## TiNbNi2Al4 (Pmm2)
PBEsol results
lattice parameter along the a axis: 2.868 Å
b lattice parameter: 4.371 Å
c-axis length: 9.086 Å
crystallographic density D$_x$: 5.337 g cm⁻³
average nearest-neighbor distance ⟨d$_{NN}$⟩: 2.544 Å
mean separation ⟨d⟩ between niobium and its 14 closest neighbors: 2.805 Å

## monoclinic PbSnSi$_2$Ge$_4$ (#8)
PET-OMAD-S (machine-learned potential) results
transverse wave speed c$_T$ in a polycrystalline solid: 2.279 km s⁻¹
Debye temperature from elastic wave velocities: 258.0 K

## NiRu, (101) surface slab, film thickness ~8 Å, {111}-oriented with respect to the parent cubic axes, Ag in place of the outermost Ni
PBE results
calculated E$_{gap}$: 0.00 eV

## CoNiAs2 (Pnnm), (001) surface, 3.6 Å film
PBEsol results
density of states within about 0.4 eV of the Fermi energy: 0.613 states/eV per atom

## rhombohedral GaAl$_2$InO$_6$ (#146)
LDA results
electron band mass: 0.29 m_e

## rhombohedral GaTlSeTe (#160), 2D sheet, 4 ML
PBEsol results
calculated E$_{gap}$: 0.00 eV

## Co5AgPd (P21/m)
MACE-MPA-0 (machine-learned potential) results
K$_0$: 165 GPa

## orthorhombic AgLi$_2$Cl$_3$ (#71), (010) facet, film thickness 10.5 Å
revPBE results
electron affinity: 2.49 eV